Calculated properties

[HSE06] zinc-blende SiGe (F-43m), interstitial vanadium (V, which isn't a vacancy), an ordered alloy, charge +1, spin 2, about Td symmetry, nucleus: Ge with 4 Si at 2.40 to 2.46 Å and 1 V at 2.81 Å, 2.81 Å from the atom with the most spin, mean of 6 alike (remark: the ground state is unsure; a mean over unlike nuclei or directions; the isotropic part lacks core polarization): principal ⁷³Ge hyperfine value (smallest in size) = -0.88 MHz, principal ⁷³Ge hyperfine value (middle in size) = 1.67 MHz, principal ⁷³Ge hyperfine value (largest in size) = 2.32 MHz
[LAK on r2SCAN geometries] amorphous In-Zn-O with In:Zn = 1:5, O atom (bonded to 4 Zn at 1.95 to 2.00 Å), quenched structure 5, no defects (remark: such values missed their lab check; a learned potential made the glass): quadrupole coupling C_Q of ¹⁷O = 1.12 MHz